Computed values

rhombohedral LaAlO₃, vacancy-mediated S diffusion on the O sublattice, path: the lowest for long-range travel, charge +2 by PBEsol (remark: rough, as the host's stress is far from linear; a rival form or path lies close; an unconfirmed saddle; not checked against measurements) → pressure derivative of the migration barrier, dE_m/dP 2.2 Å³, biaxial strain sensitivity of the activation energy for migration, (001) plane, tension positive -75 meV/%, minimum strain derivative of the migration barrier over orientations, uniaxial stress along [100] (tensile strain positive) -78 meV/%, max. dE_m/dε over orientations (uniaxial stress ∥ [100], tensile ε > 0) 49 meV/%
rock-salt MgO, vacancy-mediated Be diffusion on the Mg sublattice, path: the lowest for long-range travel, charge -2 by PBEsol (remark: a rival form or path lies close; not checked against measurements) → pressure derivative of the migration barrier, dE_m/dP 4.2 Å³, strain derivative of the migration barrier for biaxial strain in the (001) plane (tensile positive), minimum over orientations -93 meV/%, strain derivative of the migration barrier for biaxial strain in the (001) plane (tensile positive), maximum over orientations -30 meV/%, minimum strain derivative of the migration barrier over orientations, uniaxial stress along [110] (tensile strain positive) -132 meV/%, max. dE_m/dε over orientations (uniaxial stress ∥ [110], tensile ε > 0) 45 meV/%
CaF₂ (Fm-3m, cubic), interstitial Sn (Snᵢ) diffusion, path: the lowest for long-range travel, charge +2 by r2SCAN (remark: depends on the cell's size; a rival form or path lies close; not checked against measurements) → pressure derivative of the migration barrier, dE_m/dP 5.4 Å³, biaxial strain sensitivity of the activation energy for migration, (001) plane, tension positive -44 meV/%, minimum strain derivative of the migration barrier over orientations, uniaxial stress along [110] (tensile strain positive) -61 meV/%, max. dE_m/dε over orientations (uniaxial stress ∥ [110], tensile ε > 0) 38 meV/%
zinc-blende InP (F-43m), Be migration by the vacancy mechanism, path: the lowest for long-range travel, on In's site, paired with a vacancy of In, charge -4 by PBEsol (remark: the pair may not be bound; the same calculation in r2SCAN missed its lab check) → pressure derivative of the migration barrier, dE_m/dP 7.0 Å³, strain derivative of the migration barrier for biaxial strain in the (001) plane (tensile positive), minimum over orientations -54 meV/%, strain derivative of the migration barrier for biaxial strain in the (001) plane (tensile positive), maximum over orientations 30 meV/%, minimum strain derivative of the migration barrier over orientations, uniaxial stress along [110] (tensile strain positive) -37 meV/%, max. dE_m/dε over orientations (uniaxial stress ∥ [110], tensile ε > 0) 42 meV/%
zinc-blende BN, interstitial Si (Siᵢ) diffusion, path: the lowest for long-range travel, charge +2 by r2SCAN (remark: a rival form or path lies close; not checked against measurements) → pressure derivative of the migration barrier, dE_m/dP -1.6 Å³, strain derivative of the migration barrier for biaxial strain in the (001) plane (tensile positive), minimum over orientations -4 meV/%, strain derivative of the migration barrier for biaxial strain in the (001) plane (tensile positive), maximum over orientations 164 meV/%, minimum strain derivative of the migration barrier over orientations, uniaxial stress along [110] (tensile strain positive) -101 meV/%, max. dE_m/dε over orientations (uniaxial stress ∥ [110], tensile ε > 0) 173 meV/%
C-type Sc₂O₃, interstitial La (Laᵢ) diffusion, path: the lowest for long-range travel, charge +3 by HSE06 (remark: a rival form or path lies close; not checked against measurements) → pressure derivative of the migration barrier, dE_m/dP 7.4 Å³, strain derivative of the migration barrier for biaxial strain in the (001) plane (tensile positive), minimum over orientations -177 meV/%, strain derivative of the migration barrier for biaxial strain in the (001) plane (tensile positive), maximum over orientations -52 meV/%, minimum strain derivative of the migration barrier over orientations, uniaxial stress along [110] (tensile strain positive) -84 meV/%, max. dE_m/dε over orientations (uniaxial stress ∥ [110], tensile ε > 0) 18 meV/%
C (Fd-3m, cubic), vacancy-mediated Bi diffusion on the C sublattice, path: the lowest for long-range travel, charge -1 by r2SCAN (remark: depends on the cell's size; this method missed its lab check) → pressure derivative of the migration barrier, dE_m/dP 6.1 Å³, strain derivative of the migration barrier for biaxial strain in the (001) plane (tensile positive), minimum over orientations -520 meV/%, strain derivative of the migration barrier for biaxial strain in the (001) plane (tensile positive), maximum over orientations 114 meV/%, minimum strain derivative of the migration barrier over orientations, uniaxial stress along [110] (tensile strain positive) -256 meV/%, max. dE_m/dε over orientations (uniaxial stress ∥ [110], tensile ε > 0) 367 meV/%
wurtzite BeO, vacancy-mediated Ca diffusion on the Be sublattice, path: the lowest for long-range travel within one plane, charge -2 by HSE06 (remark: a rival form or path lies close; not checked against measurements) → pressure derivative of the migration barrier, dE_m/dP 1.9 Å³, biaxial strain sensitivity of the activation energy for migration, (001) plane, tension positive 10 meV/%, minimum strain derivative of the migration barrier over orientations, uniaxial stress along [100] (tensile strain positive) -36 meV/%, max. dE_m/dε over orientations (uniaxial stress ∥ [100], tensile ε > 0) 84 meV/%